Calculated properties

β-Si3N4(0001) with 6.0 NH2 and 6.0 NH per nm², reaction N-SiH(NMe2)2* + NH2 → N-SiH(NH2)(NMe2)* + NMe2 (ligand's substitution by a radical; following N-H* + SiH(NMe2)3 → N-SiH(NMe2)2* + HNMe2; the grafted Si is bonded to one NH of the surface), 1.50 nm² cell by RPBE//r2SCAN+rVV10 (remark: not checked against measurements; a barrierless path may exist) -> ΔE‡ measured from the infinitely separated reactants 0.34 eV, barrier for the back reaction of the adsorbed products 1.30 eV
hydrogenated a-Si containing 10 atomic percent hydrogen (represented by H<sub>12</sub>Si<sub>108</sub>), reaction Si-H + CH3OH → Si-OCH3 + H2 of one molecule with one Si-H bond, lowest-lying among such bonds considered by r2SCAN on r2SCAN+rVV10 geometries (remark: barely checked against measurements; a learned potential made the glass; some cells of the glass have a lower form; probably about 0.2 eV too low, to judge by coupled cluster on molecules) -> E(TS) − E(free molecule) − E(empty glass) 1.56 eV
ZrSiO<sub>4</sub> with an amorphous structure, reaction Si-O + NH3 → Si-NH2 + H-O of one molecule with one Si-O bond, attack on the Si of one SiO4 unit, at a 1.68 Å bond selected for a low-lying product, leaving O shared by 1 Si and 2 Zr at 101° and 129° to that bond by PBE0-D3(BJ) on r2SCAN+rVV10 geometries (remark: barely checked against measurements; a learned potential made the glass; other bonds change too; probably about 0.2 eV too low, to judge by coupled cluster on molecules; the search is unsure in glasses with a metal) -> E(TS) − E(free molecule) − E(empty glass) 1.49 eV
Na<sub>2</sub>Si<sub>2</sub>O<sub>5</sub> with an amorphous structure, reaction Na-O + NH3 → Na-NH2 + H-O of one molecule with one Na-O bond, d(Na–O) = 2.2 Å, site selected for a low-lying TS and product, Na attacked (3 O neighbours), O leaving (1 Si + 2 Na, at 87° and 145° to the bond) by r2SCAN+rVV10 (remark: barely checked against measurements; a learned potential made the glass; other bonds change too; probably about 0.2 eV too low, to judge by coupled cluster on molecules; the search is unsure in glasses with a metal; includes a lasting rearrangement of the glass) -> E(TS) − E(free molecule) − E(empty glass) 0.32 eV